Calculated properties

According to DFT (r2SCAN), the Au3O4(001) surface (space group #14) (8.1 Å thick film) has a DOS near E_F (about ±0.2 eV) of 0.898 states/eV per atom.
At the optB86b-vdW level, the Pu2Pt2In(100) surface (space group #127) (11.3 Å thick film) (remark: not the ground state) shows a DOS near E_F (about ±0.2 eV) of 3.122 states/eV per atom, a spin polarization ratio near the Fermi energy of 82.05 % and a largest atomic spin magnetic moment of 5.339 μ_B.